formula & space group & functional & energy of mixing from AgCd2GaSe4 and CuCd2GaSe4 in the Pmn21 structure [meV/atom] \\
\hline
CuAgCd4Ga2Se8 & Pm & HSE06 hybrid DFT & 3.022 \\